Calculated properties

rhombohedral AlCoCu$_6$ (R$\bar{3}$m, No. 166) was studied in SevenNet-l3i5 (machine-learned potential), where its E$_{form}$ equals 0.00 eV/atom.
Within DFT (LDA), BiI2Br (P1) is found to have an E$_{form}$ of -0.99 eV/atom.
orthorhombic MoNi$_3$Ru$_4$ (Pmm2, No. 25) was studied in AM05, where its E$_{form}$ equals 0.11 eV/atom.
Within rMS-RPBEl, tetragonal Si$_{10}$TaV$_2$W$_2$ (I4/mmm, No. 139) (remark: doubtful: it includes the strain energy of another functional's geometry) is found to have an E$_{form}$ of -0.37 eV/atom.
Within r2SCAN+rVV10, tetragonal CdPb$_4$S$_5$ (I4/m, No. 87) is found to have an E$_{form}$ of -0.73 eV/atom.
Within rev-vdW-DF2, orthorhombic silver gallium selenide (remark: doubtful: it includes the strain energy of another functional's geometry) is found to have an E$_{form}$ of -0.40 eV/atom. Experimentally, AgGaSe2 (I-42d) has a formation enthalpy of -239.4 kJ/mol, or -0.6203 eV/atom (298 K, EMF).
WTi3Mo2C6 (C2/m) was studied in DFT-HSE06 (remark: doubtful: it includes the strain energy of another functional's geometry), where its E$_{form}$ equals -0.53 eV/atom.
Within DFT-r2SCAN, tetragonal Co$_3$Ga$_4$Mn (P4/mmm, No. 123) (remark: doubtful) is found to have an E$_{form}$ of -0.18 eV/atom.
Within DFT-r2SCAN, monoclinic Cl$_3$I$_2$In$_5$ (C2/m, No. 12) is found to have an E$_{form}$ of -0.79 eV/atom.
trigonal AsBaO$_6$Sb (P312, No. 149) was studied in DFT-PBEsol, where its E$_{form}$ equals -1.88 eV/atom.
Within DFT-HSE06, Zr6C3N (C2) is found to have an E$_{form}$ of -1.05 eV/atom.
Within DFT-PBEsol, tetragonal In$_8$Se (I4/mmm, No. 139) is found to have an E$_{form}$ of -0.05 eV/atom.